[BLYP] In2SnSiO6 [P31m]: formation energy referenced to the P-31m phases of InSiO3 and InSnO3 = -21.94 meV/atom